Simulation summary

r2SCAN meta-GGA gives a Ga atom (bonded to 4 O at 1.79 to 1.90 Å) in amorphous In-Ga-Zn-O (In:Ga:Zn = 1:2:1) (non-defective cell, melt-quench realization 4) (remark: such values missed their lab check; a learned potential made the glass) a gallium-71 quadrupolar coupling C_Q of -16.9 MHz and an electric field gradient asymmetry parameter of 0.72.

LAK on r2SCAN geometries gives a Ga atom (bonded to 4 O; 3.93 Å from the defect) at interstitial H (charge -1; as a hydroxyl; nearest metals Ga at 2.4 Å, Zn at 2.7 Å, In at 2.7 Å, Ga at 2.9 Å and Ga at 3.0 Å) in InGaZnO$_{4}$ (amorphous) (remark: such values missed their lab check; a learned potential made the glass; metals trap two of the electrons, and in HSE06 such forms are almost never as stable as charge +1; includes a lasting rearrangement of the glass) a gallium-71 quadrupolar coupling C_Q of 16.0 MHz.

r2SCAN with semicore states gives a Ga atom (bonded to 4 O at 1.80 to 1.88 Å) (the lower in coupling of 2 such) in amorphous In-Ga-Zn-O (In:Ga:Zn = 2:2:1) (non-defective cell, melt-quench realization 6) (remark: such values missed their lab check; a learned potential made the glass) a gallium-71 quadrupolar coupling C_Q of 15.9 MHz.

r2SCAN meta-GGA gives a Ga atom (bonded to 4 O; 2.28 Å from the defect) at interstitial H (charge -1; as H on metal; nearest metals In at 1.7 Å, Zn at 1.9 Å, Ga at 2.3 Å, Ga at 2.9 Å and In at 3.3 Å) in amorphous In-Ga-Zn-O (In:Ga:Zn = 1:3:2) (remark: such values missed their lab check; a learned potential made the glass; usually not the lowest form at this charge) a gallium-71 quadrupolar coupling C_Q of 21.5 MHz and an electric field gradient asymmetry parameter of 0.48.